According to DD-RSH-CAM, a Ge-on-Mo substitution (Ge$_{Mo}$) in 2H-molybdenum(IV) telluride has a distance from the Ge atom to its nearest neighbour, Te (charge -2) of 2.68 Å and a displacement of the Ge atom from the lattice site (charge -2) of 0.87 Å.